First-principles data

| Crystal | Case | Method | Remark | Result |
|---|---|---|---|---|
| conversion of surface-bound CH₃CH₂I to surface-bound CH₂CH₂I and one H adatom on Rh(111) with acac preadsorbed at an areal density of 1.9 nm⁻² | 1.57 nm² cell, acac: acetylacetonate | harmonic transition-state theory on optB88-vdW//rev-vdW-DF2 | the same calculation in rev-vdW-DF2 missed its lab check on clean surfaces' barriers | log10 of the forward rate constant in s⁻¹ (200 °C) 2.0; log10 of the forward rate constant in s⁻¹ (300 °C) 3.8; log10 of the forward rate constant in s⁻¹ (400 °C) 5.0 |
| reaction Mo(N(CH3)2)4* → Mo(CH3NCH2)(N(CH3)2)3* + H* on Si-terminated tetragonal MoSi2(112) precovered with 4.8 CH3 per nm² | 1.65 nm² cell | harmonic transition-state theory on rev-vdW-DF2 | this method missed its lab check on clean surfaces' barriers; the barrier may be too high, as the path starts above the reactants' lowest state; may be too fast, as any rise to the separated fragments isn't counted | log10 of the forward rate constant in s⁻¹ (200 °C) -8.5; log10 of the forward rate constant in s⁻¹ (300 °C) -5.1; log10 of the forward rate constant in s⁻¹ (400 °C) -2.7; log10 of the reaction probability per collision from the gas (300 °C, if the layer doesn't block it) -17.8 |
| reaction Ir(CH2CHCHCH2)(Cp)* → Ir(cyclo[CCHCHCHCH])(CH2CHCHCH2)* + H* on Ir(211) precovered with 7.7 CO per nm² | 1.82 nm² cell | harmonic transition-state theory on rev-vdW-DF2 | this method missed its lab check on clean surfaces' barriers; may be too fast, as any rise to the separated fragments isn't counted | log10 of the forward rate constant in s⁻¹ (200 °C) 3.5; log10 of the forward rate constant in s⁻¹ (300 °C) 5.1; log10 of the forward rate constant in s⁻¹ (400 °C) 6.2; log10 of the reaction probability per collision from the gas (300 °C, if the layer doesn't block it) 0.0 |
| elementary step Ru(dmbd)(CO)₃* → Ru(CH₃C(CH)C(CH₂)CH₃)(CO)₃* + H* on NH-precovered Ru(0001) (7.5 NH/nm²) | 1.59 nm² cell, dmbd: 2,3-dimethylbutadiene | harmonic transition-state theory on rev-vdW-DF2 | this method missed its lab check on clean surfaces' barriers; a ligand is bound by another atom than usual; the layer has a lower arrangement that the search missed; may be too fast, as any rise to the separated fragments isn't counted | log10 of the forward rate constant in s⁻¹ (200 °C) 4.3; log10 of the forward rate constant in s⁻¹ (300 °C) 6.0; log10 of the forward rate constant in s⁻¹ (400 °C) 7.2 |